Calculations on ordered inverse spinel MgGa2O4 (P4122, No. 91) with DFT (r2SCAN) yield a Ga 4s PDOS per atom integrated over occupied states of 0.5, a Ga 4s-band center vs. VBM (occupied states) of -5.38 eV, a Ga 4p PDOS per atom integrated over occupied states of 0.8, a Ga 4p-band center vs. VBM (occupied states) of -3.24 eV, an O 2p PDOS per atom integrated over occupied states of 5.1 and an O 2p-band center vs. VBM (occupied states) of -2.02 eV.
Calculations on hexagonal ordered SrZnGe0.5Si0.5 (P-6m2, No. 187) with DFT (r2SCAN) yield a Si 3p PDOS per atom integrated over occupied states of 4.2 and a centre of gravity of the occupied Si 3p states with respect to the Fermi energy of -2.12 eV.
Calculations on hexagonal Mg3NiRh2In3 (P-62m, No. 189) with DFT (r2SCAN) yield a Ni 3d PDOS per atom integrated over occupied states of 9.0, a centre of gravity of the occupied Ni 3d states with respect to the Fermi energy of -1.69 eV, a Rh 4d PDOS per atom integrated over occupied states of 8.7, a centre of gravity of the occupied Rh 4d states with respect to the Fermi energy of -2.02 eV, an In 5s PDOS per atom integrated over occupied states of 1.3 and a centre of gravity of the occupied In 5s states with respect to the Fermi energy of -5.96 eV.
With r2SCAN+rVV10, we obtain for monoclinic AsSeS (P21, No. 4) an As 4s PDOS per atom integrated over occupied states of 1.8, an As 4s-band center vs. VBM (occupied states) of -10.74 eV, an As 4p PDOS per atom integrated over occupied states of 2.8, a Se 4p PDOS per atom integrated over occupied states of 4.1, a Se 4p-band center vs. VBM (occupied states) of -3.07 eV and a S 3p PDOS per atom integrated over occupied states of 4.4.
With DFT (r2SCAN), we obtain for tetragonal Ba2Pt4ZnSn3 (P-4m2, No. 115) a Sn 5s PDOS per atom integrated over occupied states of 1.6, a centre of gravity of the occupied Sn 5s states with respect to the Fermi energy of -7.61 eV, a Sn 5p PDOS per atom integrated over occupied states of 3.0 and a centre of gravity of the occupied Sn 5p states with respect to the Fermi energy of -3.15 eV.
With DFT (r2SCAN), we obtain for tetragonal V4W4Mo3 (I4/mmm, No. 139) a V 3d PDOS per atom integrated over occupied states of 3.9, a centre of gravity of the occupied V 3d states with respect to the Fermi energy of -1.59 eV, a W 5d PDOS per atom integrated over occupied states of 4.9, a centre of gravity of the occupied W 5d states with respect to the Fermi energy of -2.51 eV, a Mo 4d PDOS per atom integrated over occupied states of 5.3 and a centre of gravity of the occupied Mo 4d states with respect to the Fermi energy of -2.57 eV.
Calculations on Sc3Pd2Ag3 (P-62m) with DFT (r2SCAN) yield a Sc 3d PDOS per atom integrated over occupied states of 1.8, a centre of gravity of the occupied Sc 3d states with respect to the Fermi energy of -2.21 eV, a Pd 4d PDOS per atom integrated over occupied states of 9.3, a centre of gravity of the occupied Pd 4d states with respect to the Fermi energy of -3.71 eV, an Ag 4d PDOS per atom integrated over occupied states of 9.8 and a centre of gravity of the occupied Ag 4d states with respect to the Fermi energy of -5.02 eV.
Calculations on ZrTaSn (P4/nmm) with DFT (r2SCAN) yield a Zr 4d PDOS per atom integrated over occupied states of 3.1, a centre of gravity of the occupied Zr 4d states with respect to the Fermi energy of -1.79 eV, a Ta 5d PDOS per atom integrated over occupied states of 4.1, a centre of gravity of the occupied Ta 5d states with respect to the Fermi energy of -2.02 eV, a Sn 5s PDOS per atom integrated over occupied states of 1.3 and a centre of gravity of the occupied Sn 5s states with respect to the Fermi energy of -8.29 eV.
Calculations on monoclinic Y4AuTe2S (P2/m, No. 10) with r2SCAN+rVV10 yield a Te 5p PDOS per atom integrated over occupied states of 4.6, a centre of gravity of the occupied Te 5p states with respect to the Fermi energy of -4.00 eV, a S 3p PDOS per atom integrated over occupied states of 4.7 and a centre of gravity of the occupied S 3p states with respect to the Fermi energy of -5.09 eV.
With r2SCAN+rVV10, we obtain for hexagonal La3AlVSe7 (P63, No. 173) a La 5d PDOS per atom integrated over occupied states of 1.8, a La 4f PDOS per atom integrated over occupied states of 0.2, a La 4f-band center vs. VBM (occupied states) of -2.07 eV, an Al 3p PDOS per atom integrated over occupied states of 1.6, a V 3d PDOS per atom integrated over occupied states of 3.8 and a V 3d-band center vs. VBM (occupied states) of -1.10 eV.
Calculations on Mg8Ir2Cu (C2/m) with DFT (r2SCAN) yield an Ir 5d PDOS per atom integrated over occupied states of 8.8, a centre of gravity of the occupied Ir 5d states with respect to the Fermi energy of -2.22 eV, a Cu 3d PDOS per atom integrated over occupied states of 9.9 and a centre of gravity of the occupied Cu 3d states with respect to the Fermi energy of -3.03 eV.
With r2SCAN+rVV10, we obtain for AgAuI6 (P-1) an Ag 4d PDOS per atom integrated over occupied states of 9.9, an Ag 4d-band center vs. VBM (occupied states) of -2.86 eV, an Au 5d PDOS per atom integrated over occupied states of 9.4, an Au 5d-band center vs. VBM (occupied states) of -4.58 eV, an I 5p PDOS per atom integrated over occupied states of 5.1 and an I 5p-band center vs. VBM (occupied states) of -2.41 eV.
With DFT (r2SCAN), we obtain for tetragonal TaNi14Sn (P4/mmm, No. 123) a Sn 5p PDOS per atom integrated over occupied states of 3.1 and a centre of gravity of the occupied Sn 5p states with respect to the Fermi energy of -4.87 eV.
With r2SCAN+U, we obtain for monoclinic CaCoTeO6 (C2, No. 5) an O 2p PDOS per atom integrated over occupied states of 5.0 and an O 2p-band center vs. VBM (occupied states) of -2.52 eV.
Calculations on orthorhombic MgNi2O4 (Pmmn, No. 59) with r2SCAN+U yield a Ni 3d PDOS per atom integrated over occupied states of 8.1, a centre of gravity of the occupied Ni 3d states with respect to the Fermi energy of -3.89 eV, an O 2p PDOS per atom integrated over occupied states of 5.1 and a centre of gravity of the occupied O 2p states with respect to the Fermi energy of -3.81 eV.
Calculations on tetragonal Y5CoZn4 (P4/mmm, No. 123) with DFT (r2SCAN) yield an Y 4d PDOS per atom integrated over occupied states of 2.5, a centre of gravity of the occupied Y 4d states with respect to the Fermi energy of -1.70 eV, a Co 3d PDOS per atom integrated over occupied states of 7.8, a centre of gravity of the occupied Co 3d states with respect to the Fermi energy of -1.85 eV, a Zn 3d PDOS per atom integrated over occupied states of 9.9 and a centre of gravity of the occupied Zn 3d states with respect to the Fermi energy of -7.19 eV.
Calculations on triclinic Pd8Au2S (P-1, No. 2) with DFT (r2SCAN) yield a Pd 4d PDOS per atom integrated over occupied states of 9.3, a centre of gravity of the occupied Pd 4d states with respect to the Fermi energy of -2.53 eV, an Au 5d PDOS per atom integrated over occupied states of 9.7, a centre of gravity of the occupied Au 5d states with respect to the Fermi energy of -3.88 eV, a S 3p PDOS per atom integrated over occupied states of 4.0 and a centre of gravity of the occupied S 3p states with respect to the Fermi energy of -7.08 eV.
Calculations on orthorhombic YFe2In (Pmma, No. 51) with DFT (r2SCAN) yield an In 5p PDOS per atom integrated over occupied states of 2.5 and a centre of gravity of the occupied In 5p states with respect to the Fermi energy of -2.48 eV.
With DFT (r2SCAN), we obtain for InHf2(PO4)3 (R-3c) a P 3p PDOS per atom integrated over occupied states of 1.0, a P 3p-band center vs. VBM (occupied states) of -5.86 eV, an O 2p PDOS per atom integrated over occupied states of 5.0 and an O 2p-band center vs. VBM (occupied states) of -3.50 eV.
With DFT (r2SCAN), we obtain for orthorhombic CaPdP2O7 (Imma, No. 74) a Pd 4d PDOS per atom integrated over occupied states of 8.6, a Pd 4d-band center vs. VBM (occupied states) of -2.88 eV, a P 3p PDOS per atom integrated over occupied states of 1.1, a P 3p-band center vs. VBM (occupied states) of -7.45 eV, an O 2p PDOS per atom integrated over occupied states of 5.0 and an O 2p-band center vs. VBM (occupied states) of -5.12 eV.
With DFT (r2SCAN), we obtain for monoclinic Zr4Ni2S (C2/m, No. 12) a Zr 4d PDOS per atom integrated over occupied states of 3.1, a centre of gravity of the occupied Zr 4d states with respect to the Fermi energy of -2.06 eV, a Ni 3d PDOS per atom integrated over occupied states of 8.8, a centre of gravity of the occupied Ni 3d states with respect to the Fermi energy of -2.33 eV, a S 3p PDOS per atom integrated over occupied states of 4.4 and a centre of gravity of the occupied S 3p states with respect to the Fermi energy of -5.83 eV.
Calculations on tetragonal La4ZrSn3 (I4/mcm, No. 140) with DFT (r2SCAN) yield a Sn 5s PDOS per atom integrated over occupied states of 1.3, a centre of gravity of the occupied Sn 5s states with respect to the Fermi energy of -7.31 eV, a Sn 5p PDOS per atom integrated over occupied states of 2.9 and a centre of gravity of the occupied Sn 5p states with respect to the Fermi energy of -2.00 eV.
Calculations on orthorhombic Li2Fe2Mo3O12 (Pbcn, No. 60) with r2SCAN+U yield a Fe 3d PDOS per atom integrated over occupied states of 6.1, a Fe 3d-band center vs. VBM (occupied states) of -3.39 eV, a Mo 4d PDOS per atom integrated over occupied states of 3.4, a Mo 4d-band center vs. VBM (occupied states) of -5.70 eV, an O 2p PDOS per atom integrated over occupied states of 4.9 and an O 2p-band center vs. VBM (occupied states) of -4.13 eV.
With r2SCAN+rVV10, we obtain for monoclinic Tl3Ca2NpSe6 (C2/m, No. 12) a Tl 6s PDOS per atom integrated over occupied states of 1.9, a Tl 6s-band center vs. VBM (occupied states) of -4.48 eV, a Tl 6p PDOS per atom integrated over occupied states of 1.0, a Np 6d PDOS per atom integrated over occupied states of 2.6, a Np 5f PDOS per atom integrated over occupied states of 3.9 and a Np 5f-band center vs. VBM (occupied states) of -1.30 eV.
With DFT (r2SCAN), we obtain for Rh3Pb2Se2 (R-3m) a Se 4p PDOS per atom integrated over occupied states of 4.3 and a centre of gravity of the occupied Se 4p states with respect to the Fermi energy of -4.10 eV.
Calculations on cubic HfZrCoNi (F-43m, No. 216) with DFT (r2SCAN) yield a Ni 3d PDOS per atom integrated over occupied states of 8.8 and a centre of gravity of the occupied Ni 3d states with respect to the Fermi energy of -2.33 eV.
With DFT (r2SCAN), we obtain for trigonal GaAmTeO6 (P-31c, No. 163) a Ga 4s PDOS per atom integrated over occupied states of 0.5, a Ga 4s-band center vs. VBM (occupied states) of -7.36 eV, a Ga 4p PDOS per atom integrated over occupied states of 0.7, a Ga 4p-band center vs. VBM (occupied states) of -5.42 eV, an Am 6d PDOS per atom integrated over occupied states of 1.0 and an Am 6d-band center vs. VBM (occupied states) of -4.71 eV.
With DFT (r2SCAN), we obtain for orthorhombic BaZn4Ga2 (Cmmm, No. 65) a Ba 5p PDOS per atom integrated over occupied states of 5.9, a centre of gravity of the occupied Ba 5p states with respect to the Fermi energy of -13.41 eV, a Zn 3d PDOS per atom integrated over occupied states of 10, a centre of gravity of the occupied Zn 3d states with respect to the Fermi energy of -7.63 eV, a Ga 4s PDOS per atom integrated over occupied states of 1.5 and a centre of gravity of the occupied Ga 4s states with respect to the Fermi energy of -6.36 eV.
With DFT (r2SCAN), we obtain for TaPd9In2 (P4/mmm) an In 5p PDOS per atom integrated over occupied states of 1.9 and a centre of gravity of the occupied In 5p states with respect to the Fermi energy of -3.64 eV.
Calculations on SrPdAu2 (R-3m) with DFT (r2SCAN) yield a Pd 4d PDOS per atom integrated over occupied states of 9.6, a centre of gravity of the occupied Pd 4d states with respect to the Fermi energy of -2.49 eV, an Au 5d PDOS per atom integrated over occupied states of 9.7 and a centre of gravity of the occupied Au 5d states with respect to the Fermi energy of -4.82 eV.
With r2SCAN+rVV10, we obtain for Fr2USe4 (I4/mmm) a U 6d PDOS per atom integrated over occupied states of 3.0, a U 5f PDOS per atom integrated over occupied states of 2.8, a U 5f-band center vs. VBM (occupied states) of -1.30 eV, a Se 4p PDOS per atom integrated over occupied states of 4.5 and a Se 4p-band center vs. VBM (occupied states) of -1.73 eV.
With r2SCAN+U, we obtain for Cu3ZnNi4O12 (Im-3) an O 2p PDOS per atom integrated over occupied states of 5.0 and a centre of gravity of the occupied O 2p states with respect to the Fermi energy of -3.48 eV.